Calculated properties

Crystal	System	Theory	Remark	Energy of adsorption before the reaction step (negative if bound) [eV]	Reaction energy from the separated reactants to the product [eV]	ΔE_rxn (separated reactants → product, most favourable site found) [eV]
hydroxylated α-cristobalite SiO2(101) with 4.9 single silanols per nm²	etch step (*O)2(*S)SiF + H(g) → (*O)(*S)SiF• + *OH (H• breaking the Si-O back bond, from the O side; S in place of one of the site's O neighbours), lateral cell area of 1.63 nm²	r2SCAN+rVV10	not checked against measurements	-0.09	0.72	0.56